Within r²SCAN, a neutral At-on-K antisite (site 2 of 2) in K4NaAt5 (space group R-3m) (30-atom cell, from the pure elements) is found to have a defect formation energy of 3.82 eV.

A neutral O interstitial in Zr4C2SbAs (space group P-6m2) (32-atom cell, from the pure elements) was studied in vdW-DF-cx (remark: doubtful: it includes the strain energy of another functional's geometry), where its defect formation energy equals -2.31 eV.

Within optB88-vdW, a neutral Sb vacancy in InPd₇Sb₂ (space group I4/mmm) (30-atom cell, from the pure elements) (remark: doubtful: it includes the strain energy of another functional's geometry) is found to have a defect formation energy of 2.07 eV.

Neutral Sn on the Cu site in Sn₄In₂CuAu (space group P3m1) (32-atom cell, from the pure elements) was studied in optB86b-vdW (remark: doubtful: it includes the strain energy of another functional's geometry), where its defect formation energy equals 0.38 eV.

A neutral Co vacancy (4-fold site) in Co5NiSe8 (space group I-4m2) (28-atom cell, from the pure elements) was studied in r²SCAN, where its defect formation energy equals 0.14 eV.

Within r²SCAN, neutral Sc on the Sb site (site 2 of 2) in ScSb (space group P6₃/mmc) (32-atom cell, Sb-rich) is found to have a defect formation energy of 6.91 eV.

Within GGA-PBEsol, neutral O in an interstitial position in AgAuScY (space group F4̄3m) (32-atom cell, from the pure elements) (remark: doubtful: a label or description may not fit the structure that was computed) is found to have a defect formation energy of -3.84 eV.

A neutral S vacancy (site 7 of 9) in Ta2W3S9Se (space group R3m) (45-atom cell, from the pure elements) was studied in rVV10, where its defect formation energy equals 3.00 eV.

A neutral As-on-Ga antisite (next to 4 P) in Ga6P4SbAs (space group C222) (48-atom cell, from the pure elements) was studied in PET-OMAD-S (machine-learned potential), where its defect formation energy equals 2.02 eV.

A neutral I self-interstitial in Cu₂BeI₄ (space group I4̄2m) (35-atom cell, from the pure elements) was studied in HSE (remark: doubtful: it includes the strain energy of another functional's geometry), where its defect formation energy equals 2.51 eV.

A neutral As vacancy in Ni₉Ge₂As (space group P4/mmm) (48-atom cell, from the pure elements) was studied in DFT-LDA (remark: doubtful: it includes the strain energy of another functional's geometry), where its defect formation energy equals 2.86 eV.

Within r²SCAN, a neutral As-on-Ga antisite (next to 4 Sb) in In5Ga2AsSb6 (space group P1) (28-atom cell, from the pure elements) is found to have a defect formation energy of 1.56 eV.

A neutral Nb-on-Ti antisite in Ti4Nb4Zn (space group I4/mmm) (27-atom cell, from the pure elements) was studied in optB88-vdW (remark: doubtful: it includes the strain energy of another functional's geometry), where its defect formation energy equals 0.04 eV.

A neutral Cr vacancy in Pt₆CrHf (space group P4/mmm) (32-atom cell, from the pure elements) was studied in HSE (remark: doubtful: it includes the strain energy of another functional's geometry), where its defect formation energy equals 2.31 eV.

A neutral Mg vacancy (14-fold site) in Cu₆Mg₆Ca (space group P6/mmm) (39-atom cell, from the pure elements) was studied in MACE-MPA-0 (machine-learned potential), where its defect formation energy equals 0.32 eV.

Neutral Si on the Fe site (next to 2 Mn and 6 Si) in FeMnSi (space group P3m1) (36-atom cell, from the pure elements) was studied in r²SCAN (remark: not the ground state; doubtful), where its defect formation energy equals 1.50 eV.